Simulation summary

monoclinic Mg₃Zn₄O₇ [C2, No. 5], neutral Mg vacancy (VMg) (site 2 of 2), periodic cell with 28 atoms
functional: GGA-PBEsol
total magnetic moment per cell: 2 μ_B
largest single-site spin moment (m_max): 0.311 μ_B